Simulation summary

| formula | space group | theory | remark | energy of formation [eV per atom] |
|---|---|---|---|---|
| MoGaSb | I4mm | TM | - | -0.22 |
| CaMgO2 | P4/nmm | LDA | doubtful: it includes the strain energy of another functional's geometry | -2.92 |